Calculated properties

[DFT-r2SCAN] La2Ni4ZnSi3 (space group P4mm, tetragonal): volume per atom = 16.6 Å^3/atom
[the Boltzmann equation for a metal (r2SCAN, scaled by Ziman's formula, with PBEsol's spin-orbit correction)] LaTh3N4 (space group Cmmm, orthorhombic): r2SCAN Ziman electron-phonon resistivity at 77 K, SOC-corrected where applicable = 3.01 uOhm cm
[DFT-r2SCAN] Cr3Rh7 (space group Amm2): bulk modulus K = 214 GPa
[DFT-r2SCAN] Ta2N (space group P-3m1), (01-11) surface: surface energy σ = 1.97 J m⁻²